Computed values

With r2SCAN+rVV10 shifted to the HSE06 gap, we obtain for C15H20Cl2N2Ru (P-1) a refractive index n (λ → ∞) of 1.80, a clamped-ion dielectric permittivity ε(∞) of 3.23, an index of refraction at 589 nm of 1.84, a birefringence Δn at long wavelengths of 0.095, a birefringence at a wavelength of 589 nm of 0.109 and an Abbe number Vd of 29. Calculations on Sr6YSc(BO3)6 (R-3) with r2SCAN shifted to the HSE06 gap yield a refractive index n (λ → ∞) of 1.72, a clamped-ion dielectric permittivity ε(∞) of 2.95, an index of refraction at 589 nm of 1.73, a birefringence Δn at long wavelengths of 0.012, a birefringence at a wavelength of 589 nm of 0.013 and an Abbe number Vd of 62. With r2SCAN+U shifted to the HSE06 gap, we obtain for SrCo3(PO4)3 (Imma) a refractive index n (λ → ∞) of 1.89, a clamped-ion dielectric permittivity ε(∞) of 3.57, an index of refraction at 589 nm of 2.36, a birefringence Δn at long wavelengths of 0.135, a birefringence at a wavelength of 589 nm of 0.750 and a lowest photon energy with direct absorption coefficient α_dir ≥ 1 μm⁻¹ of 1.83 eV. With r2SCAN shifted to the HSE06 gap, we obtain for NdErO2(CN2) (P3m1) a refractive index n (λ → ∞) of 1.96, a clamped-ion dielectric permittivity ε(∞) of 3.84, an index of refraction at 589 nm of 2.00, a birefringence Δn at long wavelengths of 0.317, a birefringence at a wavelength of 589 nm of 0.347 and an Abbe number Vd of 36. With r2SCAN+rVV10 shifted to the HSE06 gap, we obtain for Na2NpSbTe4 (P2/m) a refractive index n (λ → ∞) of 3.09, a clamped-ion dielectric permittivity ε(∞) of 9.57, an index of refraction at 589 nm of 3.78, a birefringence Δn at long wavelengths of 0.327, a birefringence at a wavelength of 589 nm of 0.849 and a lowest photon energy with direct absorption coefficient α_dir ≥ 1 μm⁻¹ of 1.88 eV. Calculations on Tl4CdPu3O12 (Im-3m) with r2SCAN shifted to the HSE06 gap yield a refractive index n (λ → ∞) of 2.60, a clamped-ion dielectric permittivity ε(∞) of 6.78, an index of refraction at 589 nm of 3.57, a lowest photon energy with direct absorption coefficient α_dir ≥ 1 μm⁻¹ of 1.97 eV, a calculated absorption onset relative to the band gap of 0.10 eV and a lowest photon energy with direct absorption coefficient α_dir ≥ 10 μm⁻¹ of 2.01 eV. Calculations on CuC8H16S4Br (I4) with r2SCAN+rVV10 shifted to the HSE06 gap yield a refractive index n (λ → ∞) of 1.84, a clamped-ion dielectric permittivity ε(∞) of 3.38, an index of refraction at 589 nm of 1.87, a birefringence Δn at long wavelengths of 0.014, a birefringence at a wavelength of 589 nm of 0.016 and an Abbe number Vd of 36. With r2SCAN+rVV10 shifted to the HSE06 gap, we obtain for C5H3Ag2N3O5 (P21/c) a refractive index n (λ → ∞) of 1.89, a clamped-ion dielectric permittivity ε(∞) of 3.59, an index of refraction at 589 nm of 1.95, a birefringence Δn at long wavelengths of 0.258, a birefringence at a wavelength of 589 nm of 0.292 and an Abbe number Vd of 19. With r2SCAN shifted to the HSE06 gap, we obtain for SrBi2HfO6 (R3) a refractive index n (λ → ∞) of 2.21, a clamped-ion dielectric permittivity ε(∞) of 4.89, an index of refraction at 589 nm of 2.29, a birefringence Δn at long wavelengths of 0.046, a birefringence at a wavelength of 589 nm of 0.056 and an Abbe number Vd of 20. Calculations on Hg3AsI3 (Pm) with r2SCAN+rVV10 shifted to the HSE06 gap yield a refractive index n (λ → ∞) of 2.84, a clamped-ion dielectric permittivity ε(∞) of 8.06, an index of refraction at 589 nm of 3.04, a birefringence Δn at long wavelengths of 0.299, a birefringence at a wavelength of 589 nm of 0.155 and a lowest photon energy with direct absorption coefficient α_dir ≥ 1 μm⁻¹ of 1.09 eV. Experiment gives KMnF3 (cubic perovskite, Pm-3m) an electronic permittivity of 2.1. Experiment gives KMnF3 (cubic, Pm-3m) a refractive index of 1.4484 (at 546.1 nm, 298 K). Calculations on tetragonal perovskite KMnF3 (I4/mcm) with r2SCAN+U shifted to the HSE06 gap yield a refractive index n (λ → ∞) of 1.47, a clamped-ion dielectric permittivity ε(∞) of 2.17, an index of refraction at 589 nm of 1.48, a birefringence Δn at long wavelengths of 0.002, a birefringence at a wavelength of 589 nm of 0.002 and an Abbe number Vd of 75. With r2SCAN+rVV10 shifted to the HSE06 gap, we obtain for BaPmAgTe3 (Cmcm) a refractive index n (λ → ∞) of 2.84, a clamped-ion dielectric permittivity ε(∞) of 8.04, an index of refraction at 589 nm of 3.25, a birefringence Δn at long wavelengths of 0.071, a birefringence at a wavelength of 589 nm of 0.033 and a lowest photon energy with direct absorption coefficient α_dir ≥ 1 μm⁻¹ of 1.70 eV. As measured, ZnB2O4 (phase not stated) has a refractive index of 1.673 (at 589 nm, greatest principal value). Calculations on ZnB2O4 (C2/c) with r2SCAN shifted to the HSE06 gap yield a refractive index n (λ → ∞) of 1.75, a clamped-ion dielectric permittivity ε(∞) of 3.05, an index of refraction at 589 nm of 1.76, a birefringence Δn at long wavelengths of 0.025, a birefringence at a wavelength of 589 nm of 0.027 and an Abbe number Vd of 85. With r2SCAN shifted to the HSE06 gap, we obtain for Nd3SbO7 (Cmcm) a refractive index n (λ → ∞) of 1.96, a clamped-ion dielectric permittivity ε(∞) of 3.86, an index of refraction at 589 nm of 2.00, a birefringence Δn at long wavelengths of 0.008, a birefringence at a wavelength of 589 nm of 0.009 and an Abbe number Vd of 40. Calculations on Na2BiIO6 (P21/c) with r2SCAN shifted to the HSE06 gap with spin–orbit coupling yield a refractive index n (λ → ∞) of 2.12, a clamped-ion dielectric permittivity ε(∞) of 4.51, an index of refraction at 589 nm of 2.24, a birefringence Δn at long wavelengths of 0.022, a birefringence at a wavelength of 589 nm of 0.028 and an Abbe number Vd of 11. With r2SCAN+rVV10 shifted to the HSE06 gap, we obtain for CsRb3Br4 (Pm-3m) a refractive index n (λ → ∞) of 1.60, a clamped-ion dielectric permittivity ε(∞) of 2.57, an index of refraction at 589 nm of 1.63, an Abbe number Vd of 38, a lowest photon energy with direct absorption coefficient α_dir ≥ 1 μm⁻¹ of 5.46 eV and a calculated absorption onset relative to the band gap of 0.06 eV.